Relaxed structures from a DFT study of these cases:
- a 2-atom Nb cluster on bare tetragonal W2N(001), of the β-Mo2N type
- a single Nb adatom on bare tetragonal W2N(001), of the β-Mo2N type
- a 3-atom Nb cluster on bare tetragonal W2N(001), of the β-Mo2N type
- a 4-atom Nb cluster on bare tetragonal W2N(001), of the β-Mo2N type
- a 5-atom Nb cluster on bare tetragonal W2N(001), of the β-Mo2N type
- a 6-atom Nb cluster on bare tetragonal W2N(001), of the β-Mo2N type

They can include metastable forms and reference structures, such as a clean host or a free molecule. Learned potentials proposed many of the starting structures, and made any amorphous part.

A slab (N32Nb5W64), relaxed in PBEsol with the first 48 atoms held:
101
Lattice="12.1025 0 0 0 12.1025 0 0 0 24.8" pbc="T T F"
W 3.026 0 2
W 9.077 0 2
W 0 3.026 2
W 6.051 3.026 2
W 3.026 6.051 2
W 9.077 6.051 2
W 0 9.077 2
W 6.051 9.077 2
N 4.538 1.513 2.143
N 10.59 1.513 2.143
N 1.513 4.538 2.143
N 7.564 4.538 2.143
N 4.538 7.564 2.143
N 10.59 7.564 2.143
N 1.513 10.59 2.143
N 7.564 10.59 2.143
W 0 0 2.286
W 6.051 0 2.286
W 3.026 3.026 2.286
W 9.077 3.026 2.286
W 0 6.051 2.286
W 6.051 6.051 2.286
W 3.026 9.077 2.286
W 9.077 9.077 2.286
W 1.513 1.513 3.96
W 7.564 1.513 3.96
W 4.538 4.538 3.96
W 10.59 4.538 3.96
W 1.513 7.564 3.96
W 7.564 7.564 3.96
W 4.538 10.59 3.96
W 10.59 10.59 3.96
N 3.026 0 4.103
N 9.077 0 4.103
N 0 3.026 4.103
N 6.051 3.026 4.103
N 3.026 6.051 4.103
N 9.077 6.051 4.103
N 0 9.077 4.103
N 6.051 9.077 4.103
W 4.538 1.513 4.246
W 10.59 1.513 4.246
W 1.513 4.538 4.246
W 7.564 4.538 4.246
W 4.538 7.564 4.246
W 10.59 7.564 4.246
W 1.513 10.59 4.246
W 7.564 10.59 4.246
W 3.059 9.046 5.944
N 4.534 10.6 6.008
W 6.058 12.087 5.966
N 1.466 1.519 6.071
N 7.547 1.522 6.071
W 9.055 3.039 6.12
W 2.999 3.055 6.114
N 4.533 4.545 6.062
N 10.592 4.544 6.063
W 6.109 6.046 6.122
W 0.005 6.06 6.136
N 1.523 7.581 6.076
N 7.581 7.551 6.066
W 9.088 9.033 6.071
N 10.576 10.596 6.077
W 12.034 0.069 6.224
W 3.038 0.092 6.275
W 9.1 0.061 6.315
W 0.028 3.053 6.335
W 6.101 3.094 6.319
W 2.976 6.02 6.315
W 9.082 6.042 6.338
W 6.039 9.048 6.277
W 11.999 9.002 6.303
W 1.523 10.582 7.894
N 6.08 0.074 8
W 4.559 1.505 8.022
W 7.576 4.544 7.999
W 1.512 4.566 7.995
W 4.556 7.597 8.035
W 10.58 7.573 7.999
N 3.001 8.983 8
W 10.589 1.435 8.055
W 1.696 1.566 8.14
W 7.636 1.625 8.106
W 10.586 4.52 8.058
W 4.559 4.585 8.053
W 1.391 7.507 8.115
W 7.448 7.646 8.108
W 7.515 10.546 8.055
W 4.498 10.594 8.079
W 10.524 10.618 8.138
N 9.098 9.034 8.241
N 3.061 3.165 8.333
N 6.103 6.008 8.32
N 9.12 3.063 8.391
N 12.048 6.005 8.397
N 10.723 12.095 9.433
Nb 0.538 11.96 9.824
Nb 5.694 9.259 9.9
Nb 3.348 11.991 9.947
Nb 2.671 9.458 10.007
Nb 6.229 11.844 10.011

A slab (N32Nb5W64, net moment 1.2 μB), relaxed in r2SCAN+rVV10 with the first 48 atoms held:
101
Lattice="12.1025 0 0 0 12.1025 0 0 0 24.8" pbc="T T F"
W 3.026 0 2
W 9.077 0 2
W 0 3.026 2
W 6.051 3.026 2
W 3.026 6.051 2
W 9.077 6.051 2
W 0 9.077 2
W 6.051 9.077 2
N 4.538 1.513 2.143
N 10.59 1.513 2.143
N 1.513 4.538 2.143
N 7.564 4.538 2.143
N 4.538 7.564 2.143
N 10.59 7.564 2.143
N 1.513 10.59 2.143
N 7.564 10.59 2.143
W 0 0 2.286
W 6.051 0 2.286
W 3.026 3.026 2.286
W 9.077 3.026 2.286
W 0 6.051 2.286
W 6.051 6.051 2.286
W 3.026 9.077 2.286
W 9.077 9.077 2.286
W 1.513 1.513 3.96
W 7.564 1.513 3.96
W 4.538 4.538 3.96
W 10.59 4.538 3.96
W 1.513 7.564 3.96
W 7.564 7.564 3.96
W 4.538 10.59 3.96
W 10.59 10.59 3.96
N 3.026 0 4.103
N 9.077 0 4.103
N 0 3.026 4.103
N 6.051 3.026 4.103
N 3.026 6.051 4.103
N 9.077 6.051 4.103
N 0 9.077 4.103
N 6.051 9.077 4.103
W 4.538 1.513 4.246
W 10.59 1.513 4.246
W 1.513 4.538 4.246
W 7.564 4.538 4.246
W 4.538 7.564 4.246
W 10.59 7.564 4.246
W 1.513 10.59 4.246
W 7.564 10.59 4.246
W 3.066 2.989 5.904
W 12.051 6.094 5.9
W 9.072 2.998 6.025
N 1.515 1.512 6.086
N 7.578 1.517 6.055
N 4.528 4.524 6.13
N 10.602 4.541 6.092
W 6.072 6.066 6.107
N 1.495 7.553 6.083
N 7.565 7.565 6.055
W 2.995 9.085 6.121
W 9.067 9.091 6.078
N 4.546 10.596 6.054
N 10.594 10.582 6.056
W 6.131 12.076 6.092
W 12.101 12.094 6.153
W 11.981 2.906 6.304
W 9.093 6.044 6.335
W 3.122 6.167 6.325
W 0.037 9.104 6.343
W 6.095 9.119 6.319
W 2.92 12.012 6.315
W 9.057 12.052 6.344
W 6.072 3.046 6.386
N 2.907 2.844 7.936
N 12.098 6.101 7.935
W 4.524 1.489 8.026
W 1.546 4.485 7.962
W 10.568 7.584 8.002
W 1.523 10.603 8.015
W 4.525 10.603 8.047
W 7.566 10.55 7.989
W 7.435 1.485 8.121
W 10.599 1.574 8.061
W 7.618 4.471 8.058
W 4.499 7.611 8.064
W 7.641 7.58 8.051
W 10.567 10.55 8.053
W 1.306 1.434 8.164
N 9.066 2.973 8.18
W 10.645 4.46 8.209
W 4.74 4.816 8.205
W 1.641 7.558 8.151
N 6.173 6.213 8.322
N 6.077 11.995 8.293
N 9.077 9.094 8.367
N 3.025 9.163 8.378
N 12.006 11.971 8.41
Nb 5.852 3.023 9.749
Nb 2.787 5.705 9.887
Nb 3.102 3.053 9.969
Nb 0.325 3.375 10.012
Nb 12.03 5.973 9.986

A slab (N32Nb5W64, net moment 1.4 μB), relaxed in RPBE with the first 48 atoms held:
101
Lattice="12.1025 0 0 0 12.1025 0 0 0 24.8" pbc="T T F"
W 3.026 0 2
W 9.077 0 2
W 0 3.026 2
W 6.051 3.026 2
W 3.026 6.051 2
W 9.077 6.051 2
W 0 9.077 2
W 6.051 9.077 2
N 4.538 1.513 2.143
N 10.59 1.513 2.143
N 1.513 4.538 2.143
N 7.564 4.538 2.143
N 4.538 7.564 2.143
N 10.59 7.564 2.143
N 1.513 10.59 2.143
N 7.564 10.59 2.143
W 0 0 2.286
W 6.051 0 2.286
W 3.026 3.026 2.286
W 9.077 3.026 2.286
W 0 6.051 2.286
W 6.051 6.051 2.286
W 3.026 9.077 2.286
W 9.077 9.077 2.286
W 1.513 1.513 3.96
W 7.564 1.513 3.96
W 4.538 4.538 3.96
W 10.59 4.538 3.96
W 1.513 7.564 3.96
W 7.564 7.564 3.96
W 4.538 10.59 3.96
W 10.59 10.59 3.96
N 3.026 0 4.103
N 9.077 0 4.103
N 0 3.026 4.103
N 6.051 3.026 4.103
N 3.026 6.051 4.103
N 9.077 6.051 4.103
N 0 9.077 4.103
N 6.051 9.077 4.103
W 4.538 1.513 4.246
W 10.59 1.513 4.246
W 1.513 4.538 4.246
W 7.564 4.538 4.246
W 4.538 7.564 4.246
W 10.59 7.564 4.246
W 1.513 10.59 4.246
W 7.564 10.59 4.246
W 3.067 2.997 5.988
W 12.061 6.086 5.988
N 1.518 1.52 6.149
N 7.563 1.514 6.114
N 10.599 4.539 6.149
N 1.499 7.557 6.142
N 7.571 7.561 6.109
N 4.542 10.592 6.11
N 10.595 10.586 6.114
W 9.065 2.992 6.164
N 4.537 4.532 6.173
W 6.061 6.06 6.174
W 3.011 9.079 6.203
W 9.072 9.08 6.153
W 6.112 12.085 6.167
W 12.1 12.1 6.229
W 11.994 2.922 6.369
W 9.083 6.03 6.403
W 3.108 6.148 6.371
W 0.03 9.095 6.408
W 6.083 9.104 6.383
W 2.942 12.037 6.38
W 9.06 12.061 6.411
W 6.071 3.05 6.453
W 4.54 1.479 8.138
N 2.945 2.875 8.064
W 1.547 4.5 8.098
N 12.098 6.097 8.061
W 7.622 7.577 8.139
W 10.561 7.577 8.096
W 10.562 10.549 8.146
W 1.518 10.591 8.109
W 4.526 10.602 8.136
W 7.565 10.553 8.087
W 7.457 1.503 8.219
W 10.601 1.544 8.163
W 7.573 4.487 8.177
W 1.647 7.548 8.25
W 4.493 7.584 8.154
W 1.319 1.455 8.265
W 10.618 4.434 8.298
W 4.668 4.755 8.308
N 9.06 2.97 8.379
N 6.135 6.18 8.416
N 6.082 12 8.425
N 9.068 9.086 8.511
N 3.037 9.157 8.514
N 12.019 11.979 8.533
Nb 5.862 3.049 9.938
Nb 3.123 3.029 10.136
Nb 2.767 5.671 10.11
Nb 12.024 5.971 10.134
Nb 0.334 3.4 10.185

A slab (N32Nb5W64, net moment 1.5 μB), relaxed in r2SCAN+rVV10 with the first 48 atoms held:
101
Lattice="12.1025 0 0 0 12.1025 0 0 0 24.8" pbc="T T F"
W 3.026 0 2
W 9.077 0 2
W 0 3.026 2
W 6.051 3.026 2
W 3.026 6.051 2
W 9.077 6.051 2
W 0 9.077 2
W 6.051 9.077 2
N 4.538 1.513 2.143
N 10.59 1.513 2.143
N 1.513 4.538 2.143
N 7.564 4.538 2.143
N 4.538 7.564 2.143
N 10.59 7.564 2.143
N 1.513 10.59 2.143
N 7.564 10.59 2.143
W 0 0 2.286
W 6.051 0 2.286
W 3.026 3.026 2.286
W 9.077 3.026 2.286
W 0 6.051 2.286
W 6.051 6.051 2.286
W 3.026 9.077 2.286
W 9.077 9.077 2.286
W 1.513 1.513 3.96
W 7.564 1.513 3.96
W 4.538 4.538 3.96
W 10.59 4.538 3.96
W 1.513 7.564 3.96
W 7.564 7.564 3.96
W 4.538 10.59 3.96
W 10.59 10.59 3.96
N 3.026 0 4.103
N 9.077 0 4.103
N 0 3.026 4.103
N 6.051 3.026 4.103
N 3.026 6.051 4.103
N 9.077 6.051 4.103
N 0 9.077 4.103
N 6.051 9.077 4.103
W 4.538 1.513 4.246
W 10.59 1.513 4.246
W 1.513 4.538 4.246
W 7.564 4.538 4.246
W 4.538 7.564 4.246
W 10.59 7.564 4.246
W 1.513 10.59 4.246
W 7.564 10.59 4.246
W 3.062 2.99 5.908
W 12.067 6.087 5.907
W 0.024 0.001 6.135
N 1.519 1.538 6.091
N 7.571 1.516 6.055
W 9.078 3.049 6.135
N 4.514 4.533 6.09
N 10.614 4.545 6.091
W 6.05 6.028 6.136
N 1.507 7.54 6.09
N 7.557 7.562 6.055
W 3.002 9.076 6.136
W 9.05 9.105 6.077
N 4.536 10.583 6.055
N 10.592 10.597 6.055
W 6.079 12.075 6.077
W 6.089 3.057 6.328
W 9.04 6.02 6.327
W 0.032 9.115 6.327
W 6.093 9.119 6.337
W 2.995 12.065 6.328
W 9.035 12.061 6.337
W 11.996 2.919 6.357
W 3.133 6.159 6.356
N 3.023 3.03 7.927
N 0.004 6.048 7.926
W 4.547 1.505 8.018
W 7.564 4.538 8.007
W 10.582 7.572 8.017
W 1.513 10.59 8.007
W 7.564 10.59 7.993
W 7.502 1.521 8.053
W 10.574 1.497 8.061
W 4.554 7.579 8.061
W 7.626 7.556 8.053
W 10.598 10.528 8.053
W 4.531 10.652 8.053
W 1.429 1.455 8.169
W 1.513 4.539 8.176
W 10.532 4.454 8.169
W 4.596 4.623 8.169
W 1.597 7.621 8.169
N 9.058 9.096 8.326
N 6.071 12.084 8.327
N 8.978 2.978 8.36
N 6.151 6.099 8.36
N 3.074 9.177 8.36
N 12.055 12.003 8.36
Nb 0.004 3.03 9.905
Nb 3.021 6.046 9.908
Nb 3.114 2.936 9.983
Nb 12.013 6.139 9.983
Nb 1.513 4.539 11.213

A slab (N32Nb5W64), relaxed in RPBE with the first 48 atoms held:
101
Lattice="12.1025 0 0 0 12.1025 0 0 0 24.8" pbc="T T F"
W 3.026 0 2
W 9.077 0 2
W 0 3.026 2
W 6.051 3.026 2
W 3.026 6.051 2
W 9.077 6.051 2
W 0 9.077 2
W 6.051 9.077 2
N 4.538 1.513 2.143
N 10.59 1.513 2.143
N 1.513 4.538 2.143
N 7.564 4.538 2.143
N 4.538 7.564 2.143
N 10.59 7.564 2.143
N 1.513 10.59 2.143
N 7.564 10.59 2.143
W 0 0 2.286
W 6.051 0 2.286
W 3.026 3.026 2.286
W 9.077 3.026 2.286
W 0 6.051 2.286
W 6.051 6.051 2.286
W 3.026 9.077 2.286
W 9.077 9.077 2.286
W 1.513 1.513 3.96
W 7.564 1.513 3.96
W 4.538 4.538 3.96
W 10.59 4.538 3.96
W 1.513 7.564 3.96
W 7.564 7.564 3.96
W 4.538 10.59 3.96
W 10.59 10.59 3.96
N 3.026 0 4.103
N 9.077 0 4.103
N 0 3.026 4.103
N 6.051 3.026 4.103
N 3.026 6.051 4.103
N 9.077 6.051 4.103
N 0 9.077 4.103
N 6.051 9.077 4.103
W 4.538 1.513 4.246
W 10.59 1.513 4.246
W 1.513 4.538 4.246
W 7.564 4.538 4.246
W 4.538 7.564 4.246
W 10.59 7.564 4.246
W 1.513 10.59 4.246
W 7.564 10.59 4.246
W 3.057 2.994 6
W 12.071 6.083 5.999
N 1.516 1.531 6.146
N 7.566 1.517 6.109
N 4.521 4.535 6.145
N 10.608 4.542 6.146
N 1.51 7.546 6.145
N 7.562 7.56 6.108
W 9.062 9.092 6.148
N 4.534 10.588 6.109
N 10.594 10.592 6.108
W 6.066 12.088 6.148
W 9.075 3.046 6.205
W 6.053 6.03 6.205
W 3.005 9.078 6.205
W 0.021 12.101 6.205
W 12.009 2.933 6.416
W 6.077 3.049 6.399
W 9.051 6.027 6.399
W 3.119 6.144 6.416
W 0.024 9.103 6.399
W 6.083 9.108 6.396
W 3.002 12.077 6.399
W 9.045 12.071 6.397
W 4.547 1.504 8.124
W 7.521 1.511 8.142
N 3.024 3.026 8.058
W 7.564 4.538 8.107
N 0 6.05 8.058
W 7.607 7.566 8.142
W 10.581 7.573 8.124
W 10.588 10.546 8.142
W 1.512 10.589 8.107
W 4.54 10.633 8.142
W 7.564 10.589 8.091
W 10.589 1.512 8.164
W 4.539 7.564 8.164
W 1.424 1.473 8.271
W 10.55 4.449 8.271
W 1.513 4.538 8.32
W 4.578 4.627 8.271
W 1.601 7.603 8.271
N 8.985 2.983 8.487
N 6.143 6.094 8.487
N 9.057 9.097 8.466
N 3.068 9.168 8.488
N 12.06 12.011 8.488
N 6.071 12.082 8.466
Nb 3.111 2.939 10.144
Nb 12.078 3.002 10.086
Nb 3.049 6.075 10.086
Nb 12.015 6.138 10.144
Nb 1.512 4.538 11.382

A slab (N32Nb6W64), relaxed in PBEsol with the first 48 atoms held:
102
Lattice="12.1025 0 0 0 12.1025 0 0 0 24.8" pbc="T T F"
W 3.026 0 2
W 9.077 0 2
W 0 3.026 2
W 6.051 3.026 2
W 3.026 6.051 2
W 9.077 6.051 2
W 0 9.077 2
W 6.051 9.077 2
N 4.538 1.513 2.143
N 10.59 1.513 2.143
N 1.513 4.538 2.143
N 7.564 4.538 2.143
N 4.538 7.564 2.143
N 10.59 7.564 2.143
N 1.513 10.59 2.143
N 7.564 10.59 2.143
W 0 0 2.286
W 6.051 0 2.286
W 3.026 3.026 2.286
W 9.077 3.026 2.286
W 0 6.051 2.286
W 6.051 6.051 2.286
W 3.026 9.077 2.286
W 9.077 9.077 2.286
W 1.513 1.513 3.96
W 7.564 1.513 3.96
W 4.538 4.538 3.96
W 10.59 4.538 3.96
W 1.513 7.564 3.96
W 7.564 7.564 3.96
W 4.538 10.59 3.96
W 10.59 10.59 3.96
N 3.026 0 4.103
N 9.077 0 4.103
N 0 3.026 4.103
N 6.051 3.026 4.103
N 3.026 6.051 4.103
N 9.077 6.051 4.103
N 0 9.077 4.103
N 6.051 9.077 4.103
W 4.538 1.513 4.246
W 10.59 1.513 4.246
W 1.513 4.538 4.246
W 7.564 4.538 4.246
W 4.538 7.564 4.246
W 10.59 7.564 4.246
W 1.513 10.59 4.246
W 7.564 10.59 4.246
W 12.063 0.037 5.918
W 3.073 9.034 5.932
W 9.085 9.077 5.967
N 10.588 10.595 6.026
W 6.036 0.047 6.087
N 1.498 1.503 6.09
N 7.551 1.531 6.061
W 3.009 3.029 6.147
W 9.009 3.057 6.102
N 4.535 4.547 6.063
N 10.587 4.541 6.054
W 0.033 6.024 6.109
W 6.082 6.046 6.127
N 1.533 7.563 6.082
N 7.581 7.575 6.084
N 4.542 10.588 6.086
W 9.063 0.005 6.304
W 3.125 0.091 6.287
W 0.062 3.076 6.322
W 6.056 3.053 6.329
W 2.973 6.012 6.331
W 9.009 5.995 6.316
W 12.049 8.989 6.268
W 6.011 9.051 6.32
N 0.009 0.079 7.964
W 10.547 1.537 8.043
W 1.502 4.527 8.014
W 7.551 4.542 8.007
W 10.583 4.533 8.046
W 4.54 7.543 8.012
N 3.025 9.028 7.96
N 9.007 9.027 7.99
W 1.52 10.589 7.964
W 4.519 1.472 8.053
W 7.654 1.457 8.108
W 4.539 4.552 8.055
W 1.353 7.546 8.148
W 7.438 7.48 8.122
W 10.585 7.582 8.132
W 7.597 10.61 8.056
W 10.633 10.569 8.101
W 1.686 1.531 8.157
W 4.514 10.689 8.171
N 6.052 0.048 8.255
N 9.03 3.092 8.296
N 12.079 5.965 8.345
N 3.068 3.101 8.372
N 6.011 5.994 8.413
Nb 9.256 11.852 9.822
Nb 0.089 9.379 9.912
Nb 2.967 9.043 9.982
Nb 9.246 8.994 10.003
Nb 2.635 11.664 9.982
Nb 12.031 12.095 10.011

A slab (N32Nb6W64), relaxed in PBEsol with the first 48 atoms held:
102
Lattice="12.1025 0 0 0 12.1025 0 0 0 24.8" pbc="T T F"
W 3.026 0 2
W 9.077 0 2
W 0 3.026 2
W 6.051 3.026 2
W 3.026 6.051 2
W 9.077 6.051 2
W 0 9.077 2
W 6.051 9.077 2
N 4.538 1.513 2.143
N 10.59 1.513 2.143
N 1.513 4.538 2.143
N 7.564 4.538 2.143
N 4.538 7.564 2.143
N 10.59 7.564 2.143
N 1.513 10.59 2.143
N 7.564 10.59 2.143
W 0 0 2.286
W 6.051 0 2.286
W 3.026 3.026 2.286
W 9.077 3.026 2.286
W 0 6.051 2.286
W 6.051 6.051 2.286
W 3.026 9.077 2.286
W 9.077 9.077 2.286
W 1.513 1.513 3.96
W 7.564 1.513 3.96
W 4.538 4.538 3.96
W 10.59 4.538 3.96
W 1.513 7.564 3.96
W 7.564 7.564 3.96
W 4.538 10.59 3.96
W 10.59 10.59 3.96
N 3.026 0 4.103
N 9.077 0 4.103
N 0 3.026 4.103
N 6.051 3.026 4.103
N 3.026 6.051 4.103
N 9.077 6.051 4.103
N 0 9.077 4.103
N 6.051 9.077 4.103
W 4.538 1.513 4.246
W 10.59 1.513 4.246
W 1.513 4.538 4.246
W 7.564 4.538 4.246
W 4.538 7.564 4.246
W 10.59 7.564 4.246
W 1.513 10.59 4.246
W 7.564 10.59 4.246
W 9.112 2.989 5.948
W 6.022 6.078 5.926
W 9.061 9.084 5.931
N 4.534 10.599 6.048
W 6.041 0.018 6.091
N 1.511 1.511 6.055
N 7.564 1.523 6.078
W 3.027 3.041 6.127
N 4.556 4.538 6.08
N 10.577 4.535 6.084
W 0.015 6.017 6.122
N 1.507 7.564 6.052
N 7.57 7.552 6.094
W 3.005 9.107 6.097
N 10.584 10.572 6.081
W 0.014 12.075 6.109
W 9.103 0.011 6.305
W 5.966 2.928 6.329
W 0.033 3.062 6.314
W 2.993 6.017 6.309
W 9.15 6.121 6.33
W 0.06 9.144 6.322
W 6.052 9.064 6.295
W 3.006 12.08 6.323
N 6.028 6.042 7.946
N 9.145 9.096 7.927
W 1.48 1.524 8.048
W 10.607 1.52 8.027
N 9.09 3.027 7.961
W 1.532 4.531 7.999
W 1.547 7.556 8.042
W 4.513 7.572 8.007
W 10.599 7.61 8.049
W 4.575 10.519 8.041
W 1.53 10.592 8.003
W 7.586 10.59 8.047
W 7.505 1.443 8.145
W 4.548 1.505 8.058
W 10.636 10.722 8.126
W 4.509 4.45 8.156
W 7.561 4.512 8.154
W 10.659 4.652 8.151
W 7.547 7.597 8.207
N 2.957 2.987 8.336
N 0.112 6.067 8.337
N 3.008 9.094 8.321
N 6.01 12.023 8.303
N 0.059 0.018 8.376
Nb 9.034 6.129 9.826
Nb 6.059 3.015 9.887
Nb 8.972 9.224 9.926
Nb 9.149 2.977 9.998
Nb 5.972 6.123 10.003
Nb 7.544 4.533 11.178

A slab (N32Nb6W64), relaxed in PBEsol with the first 48 atoms held:
102
Lattice="12.1025 0 0 0 12.1025 0 0 0 24.8" pbc="T T F"
W 3.026 0 2
W 9.077 0 2
W 0 3.026 2
W 6.051 3.026 2
W 3.026 6.051 2
W 9.077 6.051 2
W 0 9.077 2
W 6.051 9.077 2
N 4.538 1.513 2.143
N 10.59 1.513 2.143
N 1.513 4.538 2.143
N 7.564 4.538 2.143
N 4.538 7.564 2.143
N 10.59 7.564 2.143
N 1.513 10.59 2.143
N 7.564 10.59 2.143
W 0 0 2.286
W 6.051 0 2.286
W 3.026 3.026 2.286
W 9.077 3.026 2.286
W 0 6.051 2.286
W 6.051 6.051 2.286
W 3.026 9.077 2.286
W 9.077 9.077 2.286
W 1.513 1.513 3.96
W 7.564 1.513 3.96
W 4.538 4.538 3.96
W 10.59 4.538 3.96
W 1.513 7.564 3.96
W 7.564 7.564 3.96
W 4.538 10.59 3.96
W 10.59 10.59 3.96
N 3.026 0 4.103
N 9.077 0 4.103
N 0 3.026 4.103
N 6.051 3.026 4.103
N 3.026 6.051 4.103
N 9.077 6.051 4.103
N 0 9.077 4.103
N 6.051 9.077 4.103
W 4.538 1.513 4.246
W 10.59 1.513 4.246
W 1.513 4.538 4.246
W 7.564 4.538 4.246
W 4.538 7.564 4.246
W 10.59 7.564 4.246
W 1.513 10.59 4.246
W 7.564 10.59 4.246
W 9.093 9.085 5.939
W 0.035 12.041 5.882
W 6.039 0.053 6.123
N 1.489 1.495 6.078
N 7.554 1.533 6.058
W 3.018 3.021 6.145
W 9.045 3.033 6.114
N 4.532 4.544 6.069
N 10.578 4.54 6.072
W 0.034 6.037 6.111
W 6.038 6.082 6.136
N 1.515 7.557 6.05
N 7.576 7.591 6.08
W 3.037 9.037 6.1
N 4.535 10.597 6.056
N 10.587 10.598 6.082
W 3.069 0.07 6.307
W 6.03 3.03 6.335
W 0.083 3.127 6.29
W 9.026 6.01 6.31
W 3.028 6.058 6.33
W 5.985 9.021 6.31
W 0.005 9.079 6.307
W 8.994 12.073 6.289
N 0.031 0.05 7.923
W 10.637 1.481 7.908
W 4.522 1.517 8.005
W 1.501 4.537 8.008
W 7.515 4.603 7.986
W 4.524 7.589 7.999
N 9.021 9.054 7.959
W 4.511 10.61 8.042
W 7.577 1.456 8.134
W 1.597 1.646 8.122
W 4.535 4.549 8.062
W 10.641 4.56 8.104
W 7.46 7.454 8.119
W 1.448 7.628 8.089
W 10.575 7.58 8.08
W 1.502 10.599 8.068
W 7.541 10.559 8.06
W 10.567 10.602 8.211
N 5.965 0.026 8.314
N 8.943 3.17 8.271
N 0.044 6.019 8.311
N 3.064 9.062 8.288
N 3.074 3.086 8.402
N 5.957 6.046 8.414
Nb 12.1 9.111 9.892
Nb 9.008 12.019 9.868
Nb 12.07 0.075 10.009
Nb 9.86 2.462 10.003
Nb 9.058 8.955 10.031
Nb 10.6 10.53 11.28

A slab (N32Nb6W64), relaxed in PBEsol with the first 48 atoms held:
102
Lattice="12.1025 0 0 0 12.1025 0 0 0 24.8" pbc="T T F"
W 3.026 0 2
W 9.077 0 2
W 0 3.026 2
W 6.051 3.026 2
W 3.026 6.051 2
W 9.077 6.051 2
W 0 9.077 2
W 6.051 9.077 2
N 4.538 1.513 2.143
N 10.59 1.513 2.143
N 1.513 4.538 2.143
N 7.564 4.538 2.143
N 4.538 7.564 2.143
N 10.59 7.564 2.143
N 1.513 10.59 2.143
N 7.564 10.59 2.143
W 0 0 2.286
W 6.051 0 2.286
W 3.026 3.026 2.286
W 9.077 3.026 2.286
W 0 6.051 2.286
W 6.051 6.051 2.286
W 3.026 9.077 2.286
W 9.077 9.077 2.286
W 1.513 1.513 3.96
W 7.564 1.513 3.96
W 4.538 4.538 3.96
W 10.59 4.538 3.96
W 1.513 7.564 3.96
W 7.564 7.564 3.96
W 4.538 10.59 3.96
W 10.59 10.59 3.96
N 3.026 0 4.103
N 9.077 0 4.103
N 0 3.026 4.103
N 6.051 3.026 4.103
N 3.026 6.051 4.103
N 9.077 6.051 4.103
N 0 9.077 4.103
N 6.051 9.077 4.103
W 4.538 1.513 4.246
W 10.59 1.513 4.246
W 1.513 4.538 4.246
W 7.564 4.538 4.246
W 4.538 7.564 4.246
W 10.59 7.564 4.246
W 1.513 10.59 4.246
W 7.564 10.59 4.246
W 9.043 3.065 5.915
W 0.039 12.058 5.932
N 10.585 4.541 6.027
W 0.002 6.041 5.964
W 6.053 0.016 6.146
N 1.514 1.491 6.079
N 7.577 1.529 6.091
W 3.049 2.992 6.107
N 4.535 4.542 6.051
W 6.023 6.117 6.098
N 1.5 7.548 6.084
N 7.544 7.579 6.059
W 3.024 9.053 6.124
W 9.022 9.09 6.086
N 4.529 10.597 6.061
N 10.592 10.588 6.088
W 3.066 0.05 6.332
W 6 2.963 6.322
W 0.084 3.077 6.268
W 3.081 6.122 6.312
W 9.068 6.065 6.309
W 0.03 9.122 6.321
W 6.024 9.076 6.329
W 8.987 12.002 6.29
N 0.059 0.006 7.961
W 4.551 1.526 8.012
W 10.592 1.516 7.956
N 9.001 3.015 7.96
W 4.537 4.544 8.042
W 7.537 4.574 8.04
N 0.04 6.131 7.988
W 10.572 7.536 8.045
W 4.531 7.574 8.002
W 1.532 10.588 8.009
W 1.523 1.681 8.137
W 1.508 4.549 8.133
W 10.615 4.509 8.103
W 7.611 7.471 8.109
W 1.602 7.684 8.121
W 4.527 10.584 8.052
W 7.6 10.609 8.051
W 7.54 1.339 8.154
N 9.018 9.078 8.247
W 10.494 10.6 8.176
N 3.111 3.045 8.347
N 5.979 6.095 8.288
N 3.082 9.115 8.415
N 5.971 12.061 8.377
Nb 9.297 5.89 9.795
Nb 11.804 2.914 9.908
Nb 9.502 0.39 9.978
Nb 9.103 3.127 10.008
Nb 0.126 5.826 9.994
Nb 12.052 12.094 9.983
